Computed values

SnSTe (C2/m), +1.6% biaxial strain in the (100) plane by SCAN+rVV10 -> density of states within about 0.2 eV of the Fermi energy 0.167 states/eV per atom
rhombohedral PtCoO2 (#166) by OFR2 (remark: doubtful: the average over energy may be far from the value at the Fermi level itself, and can even change the other way) -> density of states within about 0.2 eV of the Fermi energy 0.165 states/eV per atom
orthorhombic HfSn3Zr4N2 (#69) by r2SCAN -> density of states within about 0.2 eV of the Fermi energy 0.665 states/eV per atom
tetragonal ScRu2P2 (#139) by r2SCAN -> density of states within about 0.2 eV of the Fermi energy 0.365 states/eV per atom
cubic ScReNi4 (#216) by r2SCAN+rVV10 -> density of states within about 0.2 eV of the Fermi energy 0.879 states/eV per atom, spin polarization around the Fermi energy -63.06 %, maximum site-projected spin moment 1.567 Bohr magnetons
rhombohedral NbBSe (#166), +0.75% axial strain in the [1-100] direction by r2SCAN+rVV10 -> density of states within about 0.2 eV of the Fermi energy 0.204 states/eV per atom, E_strain 0.715 meV atom⁻¹, uniaxial stress σ (positive in tension) 1.952 GPa
tetragonal ZrCdGa2 (#123), P = 1.5 GPa by HSE06 -> density of states within about 0.2 eV of the Fermi energy 0.263 states/eV per atom, mean Fermi velocity ⟨v_F⟩ 8.725 10⁵ m/s
orthorhombic BaAgAl2Si (#44) by WC -> density of states within about 0.2 eV of the Fermi energy 0.264 states/eV per atom
monoclinic Ti2V3C4 (#12), P = 8 GPa by r2SCAN+D3(BJ) -> density of states within about 0.2 eV of the Fermi energy 0.391 states/eV per atom
cubic MgYAuAg (#216) by LDA -> density of states within about 0.2 eV of the Fermi energy 0.609 states/eV per atom, mean Fermi velocity ⟨v_F⟩ 5.973 10⁵ m/s, shear modulus (VRH average) 20.73 GPa, E_VRH 57.95 GPa, C11 120.1 GPa, C12 82.05 GPa
orthorhombic InGaNSb (#31) by PBEsol+D3(BJ) -> density of states within about 0.2 eV of the Fermi energy 0.169 states/eV per atom
orthorhombic Li3Cu (#25) by r2SCAN -> density of states within about 0.2 eV of the Fermi energy 0.370 states/eV per atom, mean Fermi velocity ⟨v_F⟩ 7.682 10⁵ m/s, free-carrier plasma energy averaged over all directions 6.548 eV, orientation-averaged ρλ product 9.895 10⁻¹⁶ Ω m²
HfZr2MoN4 (P-6m2) by HSE06 -> density of states within about 0.2 eV of the Fermi energy 0.273 states/eV per atom
alpha-Sn (#227), -1% (111) biaxial strain by LDA -> density of states within about 0.2 eV of the Fermi energy 0.083 states/eV per atom
Pd3Ir3GeSi2 (P-6) by BEEF-vdW -> density of states within about 0.2 eV of the Fermi energy 0.666 states/eV per atom
SbTe3 (P4/mmm) by LDA (remark: doubtful) -> density of states within about 0.2 eV of the Fermi energy 0.515 states/eV per atom, mean Fermi velocity ⟨v_F⟩ 12.47 10⁵ m/s
B2 TiRh (Pm-3m) by PBEsol -> density of states within about 0.2 eV of the Fermi energy 1.406 states/eV per atom, mean Fermi velocity ⟨v_F⟩ 3.499 10⁵ m/s
YCu4Ag (F-43m), on the lattice of YPd4Ag by r2SCAN+D3(BJ) -> density of states within about 0.2 eV of the Fermi energy 0.642 states/eV per atom
orthorhombic PtAsTe (#31) by HISS -> density of states within about 0.2 eV of the Fermi energy 0.420 states/eV per atom
orthorhombic ZrPtZn2 (#63) by SOGGA -> density of states within about 0.2 eV of the Fermi energy 0.334 states/eV per atom
orthorhombic MgGeZn3O5 (#44) by PBEsol -> density of states within about 0.2 eV of the Fermi energy 0.069 states/eV per atom
Nb3W2Al (P4/mmm) by HSE06 -> density of states within about 0.2 eV of the Fermi energy 0.373 states/eV per atom
monoclinic Nb5V (#12) by r2SCAN -> density of states within about 0.2 eV of the Fermi energy 1.495 states/eV per atom
Ca3AlO (Pm-3m) by HSE06 -> density of states within about 0.2 eV of the Fermi energy 0.511 states/eV per atom
hexagonal NbNi6Al (#187) by PBEsol -> density of states within about 0.2 eV of the Fermi energy 0.424 states/eV per atom, shear modulus (VRH average) 91.32 GPa, E_VRH 240.6 GPa, C11 363.2 GPa, C12 162.8 GPa, C13 129.6 GPa
tetragonal YGeS (#129) by r2SCAN -> density of states within about 0.2 eV of the Fermi energy 0.297 states/eV per atom, free-carrier plasma energy averaged over all directions 5.582 eV, intraband plasma energy for polarisation parallel to the basal plane 6.783 eV, c-axis unscreened plasma energy 1.206 eV, orientation-averaged ρλ product 16.77 10⁻¹⁶ Ω m², in-plane ρλ product 11.59 10⁻¹⁶ Ω m²
tetragonal ScCoSi (#129) by PBEsol -> density of states within about 0.2 eV of the Fermi energy 0.664 states/eV per atom, shear modulus (VRH average) 74.91 GPa, E_VRH 188.6 GPa, C11 226.6 GPa, C12 89.54 GPa, C13 90.46 GPa
MnAs2 (Pnnm) by optB86b-vdW -> density of states within about 0.2 eV of the Fermi energy 0.378 states/eV per atom, spin polarization around the Fermi energy -96.06 %, maximum site-projected spin moment 1.043 Bohr magnetons
orthorhombic CaYZn2Ga4 (#38) by r2SCAN+SOC -> density of states within about 0.2 eV of the Fermi energy 0.338 states/eV per atom
orthorhombic WNbFe (#74) by HSE06 -> density of states within about 0.2 eV of the Fermi energy 0.394 states/eV per atom, spin polarization around the Fermi energy 11.04 %, maximum site-projected spin moment 2.752 Bohr magnetons
orthorhombic MgInAl (#74) by HISS (remark: doubtful) -> density of states within about 0.2 eV of the Fermi energy 0.357 states/eV per atom
orthorhombic TiTaB2 (#38) by rev-vdW-DF2 -> density of states within about 0.2 eV of the Fermi energy 0.385 states/eV per atom, mean Fermi velocity ⟨v_F⟩ 4.602 10⁵ m/s